r2SCAN+rVV10 gives monoclinic FeC6N6H4 (space group No. 14) an EFG Vzz (Fe) of -1.15 ×10²¹ V/m² and an EFG asymmetry (Fe) of 0.99.
DFT-r2SCAN predicts that D03-ordered Fe3Co has a plasma energy ħω_p of 6.31 eV, a √⟨v_F²⟩ of 7.42 ×10⁵ m/s, a λ × ρ0 of 10.4 ×10⁻¹⁶ Ω m² and a transport spin polarization of 60 %.
DFT-r2SCAN gives monoclinic SrIn2Sn (space group No. 11) a 400–700 nm absorption cross section per volume of a sphere in water in the small-particle limit of 13 μm²/μm³ and a 700–1350 nm absorption cross section per volume of a sphere in water in the small-particle limit of 4.6 μm²/μm³.
r2SCAN+U gives Ruddlesden-Popper Sr3Cr2O7 (space group I4/mmm) a net magnetic moment μ of 0.00 Bohr magnetons per atom.
DFT-r2SCAN predicts that ScZrSi (space group P-62m) has a mean atoms-in-molecules (AIM) basin volume for Sc of 11.7 Å3, a mean atoms-in-molecules (AIM) basin volume for Zr of 19.2 Å3 and a mean atoms-in-molecules (AIM) basin volume for Si of 28.2 Å3.
DFT-r2SCAN predicts that hexagonal Zr6MnSb2 (space group No. 189) has a magnitude of ms(Mn) with SOC of 2.95 Bohr magnetons.
DFT-r2SCAN gives orthorhombic Ba2CmO4 (space group No. 55) a hole eff. mass (c direction) of 1.9 m₀ and an effective mass of holes in the a direction of 6.0 m₀.
DFT-HSE06 gives monoclinic SrCeSiO5 (space group No. 15) a computed energy band gap of 4.18 eV.
Measurements on SnBr2 (Pnma) find a cohesive energy of 2.71 eV per atom (heats of formation), a density of 4.92 g/cm³ and a formation enthalpy of -61.4 kcal/mol (298 K). r2SCAN+rVV10 predicts that hexagonal tin(II) bromide (space group No. 176) has an energy above hull (E_hull) of 0.0 meV/atom, a cohesive energy Ec of 2.97 eV/atom, a density of 4.85 g/cm3 and an E_form (SOC) of -0.816 eV/atom.
DFT-r2SCAN predicts that Sc2Zr2N3 (space group C2/m) (remark: metallic, and in good metals electrons carry most of the heat) has an electronic part of the thermal conductivity at 300 K derived from the electrical resistivity via the W–F law of 19 W/mK, a Pugh's ratio B/G of 1.55, a longitudinal wave speed cL of 7.77 km s⁻¹, a S-wave velocity VS of 4.58 km s⁻¹, an average speed of sound of 5.08 km s⁻¹, a Debye temperature TD of 634 K and a minimum lattice thermal conductivity of 1.7 W/mK.
DFT-r2SCAN predicts that Y4Mg5Zr (space group P4/mmm) (remark: metallic, and in good metals electrons carry most of the heat) has a Pugh's ratio B/G of 1.76, a longitudinal wave speed cL of 4.86 km s⁻¹, a S-wave velocity VS of 2.76 km s⁻¹, an average speed of sound of 3.07 km s⁻¹, a Debye temperature TD of 307 K and a minimum lattice thermal conductivity of 0.65 W/mK.
DFT-r2SCAN gives tetragonal Mg2ZrAu3 (space group No. 123) a V/N of 18.3 A^3/atom.